Simulation summary

Calculations on tetragonal Sr₂TiPbO₆ in No. 123 with LDA yield an electron effective mass of 0.21 mₑ. With PBE, we obtain for monoclinic MgZnO₂ in No. 8 (uniaxially strained by +4.5% along [010], zero transverse strain) an electron effective mass of 0.25 mₑ.